DFT results

Crystal & Space group & System & Functional & Volume [Å³ per atom] \\
\hline
Ru6Rh7Co & P3m1 & -2% biaxial strain in the (0001) plane & PBE & 13.4 \\